{"compound": "monoclinic Mg3Al2P4 (magnesium aluminum phosphide)", "space_group": "C2/c, No. 15", "system": "at 6 GPa", "method": "HSE06", "theoretical smallest direct gap [eV]": 2.034}
{"compound": "monoclinic Se3 Sn2 Te3 Zn4", "space_group": "C2/m, No. 12", "method": "BEEF-vdW", "volume [Å³ per atom]": 28.3}